Computed values

r²SCAN gives tetragonal BaMg$_{4}$Ge$_{3}$ (P4/mmm) a rms displacement at 298 K (Ba, c) of 0.103 Å, a rms displacement at 298 K (Ba, perpendicular to c) of 0.093 Å, a rms displacement at 298 K (Mg, c) of 0.098 Å, a rms displacement at 298 K (Mg, perpendicular to c) of 0.101 Å, a rms displacement at 298 K (Ge, c) of 0.085 Å and a rms displacement at 298 K (Ge, perpendicular to c) of 0.090 Å.

r²SCAN predicts that rhombohedral Mg$_{2}$AlVO$_{6}$ (R3) (remark: signs depend on the cell's orientation) has a second-harmonic coefficient (d33) of 17.9 pm/V, a second-harmonic coefficient (d22) of -5.97 pm/V, a second-harmonic coefficient (d31) of -5.46 pm/V and a second-harmonic coefficient (d11) of -1.39 pm/V.